First-principles data

crystal	space group	theory	remark	formation enthalpy [eV/atom]
Ti<sub>2</sub>CuAl<sub>3</sub>	P6<sub>3</sub>/mmc, hexagonal	PET-OMat-S (machine-learned potential)	-	-0.4
SrCa<sub>2</sub>Au<sub>3</sub>	P4/mmm, tetragonal	MS1	doubtful: it includes the strain energy of another functional's geometry	-0.8
ScGeSbTe<sub>4</sub>	Cm, monoclinic	r2SCAN	-	-0.5
La<sub>2</sub>Rh	R-3m, rhombohedral	r²SCAN+SOC	doubtful: it includes the strain energy of another functional's geometry	-0.6
Y<sub>2</sub>Ir<sub>6</sub>Al<sub>3</sub>B	P-6m2, hexagonal	PBEsol	-	-0.7
Ta3Ir2PdGaAl2	Amm2	r2SCAN	-	-0.6
PrAlGe	I4<sub>1</sub>md, tetragonal	PBEsol	-	-0.6
LaAgGa<sub>2</sub>	Cmcm, orthorhombic	PET-OMat-S (machine-learned potential)	-	-0.5
paolovite (Pd<sub>2</sub>Sn)	-	HSE06	doubtful: it includes the strain energy of another functional's geometry	-0.7
K<sub>4</sub>ZnCdPbSn	Cm, monoclinic	PBEsol+D3	doubtful: it includes the strain energy of another functional's geometry	-0.2
Co4Pt6Ni2CuAu3	P1	PBEsol	-	0.0
K2MnCl4Br2	I4/mmm	PET-OMat-S (machine-learned potential)	-	-1.5
Bi2Si3O9	P63/m	r2SCAN	-	-2.5
ordered CdAs<sub>1.25</sub>P<sub>0.75</sub>	P1, triclinic	AM05	doubtful: it includes the strain energy of another functional's geometry	0.0
ordered Sn<sub>0.5</sub>Ge<sub>0.5</sub>Sb<sub>2</sub>Te<sub>4</sub>	Pm, monoclinic	r²SCAN+D3(BJ)	doubtful: it includes the strain energy of another functional's geometry	-0.1
Ti<sub>3</sub>B<sub>3</sub>N	Cmcm, orthorhombic	PBEsol	-	-1.3
RuRh2Ga3	P-3m1	r2SCAN	-	-0.6
Pb2GeO4	Pmc21	r2SCAN	-	-1.2
ordered BaLaSb<sub>0.25</sub>As<sub>0.75</sub>	Amm2, orthorhombic	PET-OMat-S (machine-learned potential)	-	-0.9
MgRh2	Fd-3m	MACE-MPA-0 (machine-learned potential)	-	-0.2
KLiCu2Br4	I222	vdW-DF3-opt2	doubtful: it includes the strain energy of another functional's geometry	-1.1
ordered Ba<sub>0.5</sub>Sr<sub>0.5</sub>RuIrO<sub>6</sub>	C2, monoclinic	PBEsol	-	-1.5
Fe<sub>4</sub>Pd<sub>5</sub>	I4/mmm, tetragonal	PBEsol	-	0.0
Si4C	I41/amd	LDA	doubtful: it includes the strain energy of another functional's geometry	0.3